{"compound": "Ba3GeO5", "space_group": "P-43m", "method": "HSE06", "ε∞": 3.26, "optical index n": 1.81, "refractive index anisotropy (Δn)": 0.000, "below-gap reflectance": 0.082, "electronic dipole polarizability [Å³ per formula unit]": 17.7, "measured": "Ba3GeO5 (tetragonal): refractive index 1.91 (at 589 nm, greatest principal value)"}
{"compound": "CdMgTe2", "space_group": "R3m", "system": "mobile electrons", "method": "r²SCAN + SOC", "Seebeck coefficient α for a doping density of 1e+18/cm³ at 300 K [μV/K]": -248, "Seebeck coefficient α for a doping density of 1e+19/cm³ at 300 K [μV/K]": -91, "Seebeck coefficient α for a doping density of 1e+20/cm³ at 300 K [μV/K]": -25}